compound; case; theory; remark; result
a-InGaZnO (In:Ga:Zn = 2:1:2); O atom (bonded to 2 In and 2 Ga at 1.84 to 2.23 Å), defect-free, quenched sample 6; r2SCAN with semicore states; "such values missed their lab check; a learned potential made the glass"; electric quadrupole coupling constant C_Q of the O-17 nucleus 2.33 MHz
amorphous In-Ga-Zn oxide (In:Ga:Zn = 10:1:1); "O atom (bonded to 2 In and 1 Ga; 3.22 Å from the defect) at an O vacancy with one H 2.5 Å away (charge -1; as H on metal; the missing O was bonded to 3 In and 1 Ga; the metals nearest to the vacant site are Ga at 1.6 Å, In at 2.1 Å, In at 2.2 Å, In at 2.4 Å and In at 3.6 Å)"; DFT (r2SCAN); "such values missed their lab check; a learned potential made the glass; the structure isn't a minimum in HSE06; metals trap two of the electrons, and in HSE06 such forms are almost never as stable as charge +1"; "electric quadrupole coupling constant C_Q of the O-17 nucleus 4.89 MHz; electric-field-gradient (EFG) asymmetry η 0.21"
a-InGaZnO (In:Ga:Zn = 3:1:1); "O atom (bonded to 2 In, 1 Ga and 1 Zn; 3.41 Å from the defect) at interstitial H (charge -1; as H on metal; nearest metals In at 1.8 Å, In at 1.9 Å, In at 3.1 Å, In at 3.3 Å and Ga at 3.4 Å)"; HSE06 on r2SCAN geometries; "such values missed their lab check; a learned potential made the glass; usually not the lowest form at this charge"; electric quadrupole coupling constant C_Q of the O-17 nucleus -2.17 MHz
In2O3 in the amorphous phase; "O atom (bonded to 4 In; 3.63 Å from the defect) at an O vacancy holding one H (charge -1; as H on metal; the missing O was bonded to 4 In; nearest metals In at 1.9 Å, In at 2.2 Å, In at 2.4 Å, In at 2.4 Å and In at 3.4 Å)"; HSE06 on r2SCAN geometries; "such values missed their lab check; a learned potential made the glass; it may ionize in a larger cell; metals trap two of the electrons, and in HSE06 such forms are almost never as stable as charge +1; includes a lasting rearrangement of the glass; the sign means little, as η is near 1"; electric quadrupole coupling constant C_Q of the O-17 nucleus 3.37 MHz